Calculated properties

When the reaction Ru(EtCp)2* → Ru(cyclo[C(CHCH3)CHCHCHCH])(EtCp)* + H* on Ru(0001) is calculated with harmonic transition-state theory on RPBE//rev-vdW-DF2 (remark: an adsorbate's ring lies on the surface, and has nearly left its metal), the log10 of the reverse rate constant in s⁻¹ at 300 °C, per site at unit coverages is -0.6.

When the reaction Ir(cod)(Cp)* → Ir(cyclo[CCHCHCHCH])(cod)* + H* on Ir(100) (cod: 1,5-cyclooctadiene) is calculated with harmonic transition-state theory on r²SCAN+rVV10//rev-vdW-DF2 (remark: the same calculation in rev-vdW-DF2 missed its lab check on barriers; an adsorbate's ring lies on the surface, and has nearly left its metal), the log10 of the reverse rate constant in s⁻¹ at 300 °C, per site at unit coverages is -26.1.

We ran harmonic transition-state theory on RPBE//rev-vdW-DF2 on the decomposition of the SiBr adsorbate to Br and Si adatoms on molybdenum (111) (remark: no saddle, as the path falls straight to the products; a reactant or product has no intact minimum) and found that its log10 of the reverse rate constant in s⁻¹ at 300 °C, per site at unit coverages is 1.5.

When the formation of 2 OH* from H2O* and O* on the Rh(100) facet is calculated with harmonic transition-state theory on RPBE//rev-vdW-DF2 (remark: a lower minimum than the products' lies just after the saddle; the saddle is mainly another motion than the bond's breaking), the log10 of the reverse rate constant in s⁻¹ at 300 °C, per site at unit coverages is 10.1.

We ran harmonic transition-state theory on optB88-vdW//rev-vdW-DF2 on the reaction Ni(tmeda)(C2H4)Cl* → Ni(tmeda)Cl* + C2H4* on Al-terminated NiAl(100) (tmeda: tetramethylethylenediamine) (remark: the same calculation in rev-vdW-DF2 missed its lab check on barriers; an earlier saddle may be higher; further bonds break past the saddle) and found that its log10 of the reverse rate constant in s⁻¹ at 300 °C, per site at unit coverages is -3.6.

When the reaction Al(CH3)2(Cp)* → Al(CH3)(Cp)* + CH3* on Al-terminated Ni2Al3(10-11) is calculated with harmonic transition-state theory on RPBE//rev-vdW-DF2, the log10 of the reverse rate constant in s⁻¹ at 300 °C, per site at unit coverages is 8.7 and the log10 of the reaction probability per gas-surface collision at 300 °C is -4.0.

We ran harmonic transition-state theory on r²SCAN+rVV10//rev-vdW-DF2 on Si3H8* → SiH3SiH2* + SiH3* on F-precovered, Si-terminated Mo3Si(110) (14.8 F/nm²) (slab cell with a surface area of 1.35 nm²) (remark: the same calculation in rev-vdW-DF2 missed its lab check on clean surfaces' barriers; the surface itself rearranges; the layer rearranges into a higher form than its reference, and a lower one may exist; the layer rearranges into a lower form than its reference; the layer has a lower arrangement that the search missed; counts from the reactant's rearranged layer; the top may be too high, as its layer is in a higher form than the reactant's; may include a further rebuilding of the surface; the barrier may be too low, as DFT didn't follow the whole path; an earlier saddle may be higher) and found that its log10 of the reverse rate constant in s⁻¹ at 300 °C, per site at unit coverages is -15.8.

When the dissociation of adsorbed SiH3Cl into adsorbed SiH2Cl and H on PF3-precovered Co/Si-terminated CoSi(100) (4.3 PF3/nm²) (slab cell with a surface area of 1.17 nm²) is calculated with harmonic transition-state theory on rev-vdW-DF2 (remark: this method missed its lab check on clean surfaces' barriers), the log10 of the reverse rate constant in s⁻¹ at 300 °C, per site at unit coverages is 11.7 and the log₁₀ of the reaction probability per gas-surface collision at 300 °C, without blocking by the layer is 0.0.

We ran harmonic transition-state theory on optB88-vdW//rev-vdW-DF2 on the reaction SiH3CH3* → SiH2CH3* + H* on Ni/Si-terminated NiSi(010) (axes b < a < c) (remark: the same calculation in rev-vdW-DF2 missed its lab check on barriers; a bond is so stretched that an adsorbate may be little more than its pieces; the barrier may be too low, as DFT didn't follow the whole path) and found that its log10 of the reverse rate constant in s⁻¹ at 300 °C, per site at unit coverages is 6.4.